Simulation summary

Within HSE06, cesium thorate (Cs2ThO3) (Cmc21) is found to have a calculated smallest direct band-gap energy E_g,dir of 4.04 eV.
Within r2SCAN, CsLiCl2 (P4/nmm) is found to have a ΔE_f of -2.17 eV per atom.
Experiment gives MgTe (P63mc) a density of 3.86 g/cm³ (wurtzite, calculated (X-ray) density). Experiment gives MgTe (phase not stated) a cohesive energy of 2.86 eV per atom (heats of formation). Within r2SCAN+rVV10, wurtzite magnesium telluride (P63mc) is found to have a theoretical density of 3.77 g/cm³ and an atomisation energy per atom of 3.19 eV per atom.
Sr2PbO2(SO4) (Cmc21) was studied in HSE06, where its calculated smallest direct band-gap energy E_g,dir equals 4.10 eV.